O at the Σ3(111)[1-10] symmetric tilt CTB of fcc Al, solute coverage 1.21 atoms/nm²; DFT-PBEsol (remark: the same calculation in r2SCAN missed its lab check; the solute's site lies off the boundary plane); segregation energy from its most stable site in bulk Al (negative if bound) (most stable site) -0.01 eV